Q: What does r2SCAN+D3(BJ)-ATM give for cesium gold iodide (Cs5AuI4) in I4/mmm?
A: The formation energy is -1.62 eV per atom.